Computed values

[HSE] Si2CN4 [Aea2, #41], interstitial Cr (Cr_i) (remark: a lower state may be missing; a further charge may be stable; this method missed its lab check): most positive stable charge = 2 e
[PBE0-D3(BJ)/SMD//B3LYP-D4 with no outer waters] reaction of [Fe(C2H3N3)(H2O)5]²⁺ with C2H3N3 in water to give [Fe(C2H3N3)2(H2O)4]²⁺ and H2O, ligand, in any protonation state: 1,2,4-triazole (remark: the same calculation in ωB97M-V/SMD missed its lab check; the method's mean absolute error on like measurements is 10.0 log units): binding constant expressed as log10 K at 25 °C = -1.8
[rev-vdW-DF2] CH3CH(CH3)NCH on a NiSi(010) surface terminated by both Ni and Si atoms (indexed with b < a < c) (remark: this method missed its lab check): formation energy E_f with respect to gaseous CH4, NH3 and H2 = 2.33 eV
[PBEsol on r2SCAN geometries] TiSi2 [Cmcm, #63], Bi diffusion via vacancies, substituting for Si, with an Si vacancy partner, cell setting a < c < b (remark: the same calculation in r2SCAN missed its lab check): Ea for diffusion at constant cv = 0.18 eV
[r2SCAN on HSE06 geometries] C [Fd-3m, #227], substitutional Nb (Nb_C), charge -1, spin 1, about Td symmetry, nucleus: Nb with 12 C at 1.90 to 2.59 Å, part of the defect and with the most spin: Voronoi spin population of the atom = 1.202 electrons
[r²SCAN] ZnInGaO4 [R3m, #160], Re atom occupying an In lattice site (Re_In), ordered structure, charge state +1, 3 unpaired electrons: Re displacement from the ideal lattice site = 0.01 angstrom
[optB88-vdW//rev-vdW-DF2] reaction SiH4* + F* → SiH3* + HF* on Si-terminated IrSi(011) (axes b < a < c) precovered with 5.1 F per nm², periodic surface cell of 1.57 square nanometres (remark: the same calculation in rev-vdW-DF2 missed its lab check on clean surfaces' barriers; an adsorbed state may be short-lived; it may split as it lands; the surface itself rearranges; the layer rearranges into a higher form than its reference, and a lower one may exist; the barrier may be too high, as the path starts above the reactants' lowest state; DFT didn't follow the whole path): reaction barrier referenced to the separately adsorbed reactants = 1.27 eV
[RPBE//rev-vdW-DF2] ligand-loss step Al(dmap)I2* → AlI2* + dmap* on the Al-terminated (100) facet of NiAl, dmap: 1-dimethylamino-2-propoxide (remark: close to its periodic image, so may depend on the cell's size): activation energy (Ea) relative to the adsorbed reactant state = 0.58 eV, transition-state energy referenced to the vapor-phase reactant = -0.62 eV
[harmonic transition-state theory on r2SCAN+rVV10//rev-vdW-DF2] reaction Hf(NH3)CpCl3* → HfCpCl3* + NH3* on Hf/N-terminated HfN(100) (remark: the same calculation in rev-vdW-DF2 missed its lab check on barriers; an adsorbate's ring lies on the surface, and has nearly left its metal; the barrier may be far too high, as the path may not begin at the reactant's lowest pose): log10 of the rate constant of the forward reaction in s⁻¹ at 200 °C = 0.5, log10 of the rate constant of the forward reaction in s⁻¹ at 300 °C = 2.7, log10 of the rate constant of the forward reaction in s⁻¹ at 400 °C = 4.2
[RPBE//rev-vdW-DF2] reaction Si2H6* → 2 SiH3* on Si-terminated NbSi2(10-12) precovered with 13.7 Si per nm², periodic surface cell of 1.53 square nanometres (remark: not checked against measurements; the layer has a lower arrangement that the search missed): surface reaction energy ΔE, each adsorbate in its own cell = -1.13 eV
[LAK on r2SCAN geometries] amorphous gallium zinc oxide with an atomic Ga:Zn ratio of 1:5, O atom (bonded to 1 Ga and 3 Zn; 3.64 Å from the defect) at interstitial H (charge +1; as a hydroxyl; nearest metals Ga at 2.5 Å, Zn at 2.6 Å, Zn at 2.9 Å, Zn at 2.9 Å and Zn at 3.0 Å) (remark: such values missed their lab check; a learned potential made the glass): ¹⁷O quadrupole coupling C_Q (eQV_zz/h) = 4.95 MHz
[DD-PBE0 + transition-state theory with r2SCAN prefactors] one H sitting in an O vacancy of amorphous In-Hf oxide having In:Hf = 5:1, site-averaged (remark: a learned potential made the glass; not checked against measurements; in r2SCAN it would probably ionise first at some sites): log10 of the hop rate (s⁻¹) for the lowest-barrier H jump between metal atoms, charge state +1, 100 °C = -3.7, log10 of the hop rate (s⁻¹) for the lowest-barrier H jump between metal atoms, charge state +1, 250 °C = 1.0, log10 of the hop rate (s⁻¹) for the lowest-barrier H jump between metal atoms, charge state +1, 400 °C = 3.5
[r²SCAN] amorphous gallium zinc oxide with an atomic Ga:Zn ratio of 5:1, O atom (bonded to 3 Ga; 3.04 Å from the defect) at interstitial H (charge -1; as H on metal; nearest metals Zn at 1.6 Å, Ga at 1.7 Å, Ga at 3.0 Å, Ga at 3.1 Å and Ga at 3.6 Å) (remark: not checked against measurements; a learned potential made the glass; usually not the lowest form at this charge; without the cell's charged background, about 0.2 eV higher per unit of positive charge; with the core hole its sign may differ): O 1s binding energy shift in the initial-state approximation, relative to the O mean in the pristine film = 0.52 eV, defect-induced initial-state shift in the O 1s binding energy of the same atom = -0.24 eV
[r2SCAN + one-dimensional multiphonon theory with HSE06 coupling] monoclinic ZrO2, interstitial C (C_i), total magnetic moment 1 μB for q = +3 and 0 μB for q = +2, metastable configuration at q = +3 (remark: one charge is never the lowest (negative U); other routes probably dominate; such values missed their lab check badly, and real capture can be far faster): direct multiphonon-emission cross section for conduction-band electron capture at 300 K, q = +3 = 1.7e-23 cm²
[HSE] a Si dangling bond (backed by three C) near the interface of SiO2 on the polar faces of 4H-SiC (model 3), 0.6 Å into the 4H-SiC from interface 1, the Si face, (0001), of 4H-SiC against SiO2, total charge -1, reaction: Si-H + H in a bond of the channel → bare Si + H2 (remark: one path at one site in one model; the bonds that change differ from those named; this method missed its lab check): forward activation energy = 1.60 eV, activation energy for the reverse reaction, Ea,r = 0.93 eV, reaction energy, ΔE = 0.68 eV
[LAK on r2SCAN geometries] a-InGaZnO (In:Ga:Zn = 2:3:1), O atom (bonded to 3 Ga; 3.69 Å from the defect) at interstitial H (charge +1; as a hydroxyl; nearest metals Ga at 2.3 Å, Ga at 2.5 Å, Ga at 2.5 Å, Ga at 2.9 Å and Zn at 3.0 Å) (remark: such values missed their lab check; a learned potential made the glass; includes a lasting rearrangement of the glass): ¹⁷O quadrupole coupling C_Q (eQV_zz/h) = 5.19 MHz